compound  case  method  remark  maximum depth d_max of Xe below the topmost host atom (negative above it) [Å]  minimum projectile–Mo distance along the trajectory [Å]  peak recoil kinetic energy of any single Mo atom in the slab [eV]
clean Mo(110) surface  one impact of a neutral 25 eV Xe atom, normal incidence, impact line 0.87 Å from a top Mo atom and 0.84 Å from another Mo atom 2.1 Å below the top, slab at 0 K  r²SCAN molecular dynamics  one trajectory, not a mean  -0.96  1.92  11.58